DFT results

According to DFT (r2SCAN), La on Hf's site next to Ti on Hf's site in HfSiO4 in I41/amd (charge -1, atom: Ti with 8 O at 1.96 to 2.69 Å, part of the defect) has a QTAIM atomic charge of Ti in the ground state of 2.39 e.
At the DD-r2SCAN level, Sb on Si's site next to a vacancy of Si in diamond cubic Si in Fd-3m (in its lowest form at each charge) (remark: the spin is unsure) shows a ΔV_rel (q = +1, EF = EV) of -4.8 Å³, a charge-state +1 relaxation volume, Fermi level pinned to the conduction band edge of -7.5 Å³, a min. slope of formation energy vs. (001) biaxial tensile strain across orientational variants of the defect, q = +1, EF = VBM of -36 meV/%, a maximum dE_f/dε over defect orientations for biaxial tensile strain in the (001) plane, q = +1, EF at the VBM of 184 meV/%, a minimum ∂E_form/∂ε over orientations, uniaxial tension along [110] with lateral relaxation, charge state +1, Fermi level at Ev of -45 meV/% and a maximum strain derivative of the defect formation energy over orientations, uniaxial tension along [110], charge state +1, Fermi level at the VBM of 134 meV/%.